1. InTlNaCl6 (P-31c, no. 163): r2SCAN+rVV10 number of electrons in occupied 3p states per Cl atom 5.4, occupied Cl 3p band center relative to the valence band maximum -2.77 eV
2. Ti2Nb2Mo3 (C2/m): r²SCAN number of electrons in occupied 3d states per Ti atom 2.8, band center ε_3d − EF of occupied Ti states -1.48 eV, number of electrons in occupied 4d states per Nb atom 4.3, band center ε_4d − EF of occupied Nb states -1.94 eV, number of electrons in occupied 4d states per Mo atom 5.4, band center ε_4d − EF of occupied Mo states -1.92 eV
3. NbBaSbO6 (P-31c, no. 163): r²SCAN number of electrons in occupied 5p states per Ba atom 5.9, occupied Ba 5p band center relative to the valence band maximum -9.81 eV, number of electrons in occupied 4d states per Nb atom 2.5, occupied Nb 4d band center relative to the valence band maximum -3.16 eV, number of electrons in occupied 5s states per Sb atom 0.7, occupied Sb 5s band center relative to the valence band maximum -7.08 eV
4. Ag2NiLa5 (Pbam, no. 55): r²SCAN number of electrons in occupied 4d states per Ag atom 9.7, band center ε_4d − EF of occupied Ag states -5.18 eV